AgIn0.5Al0.5Te2 (I-42d), random alloy by r2SCAN+rVV10 -> mean atomic volume 31.8 Å³ per atom
Y(SH)2Cl (No. 11) by r2SCAN+rVV10 -> mean atomic volume 18.3 Å³ per atom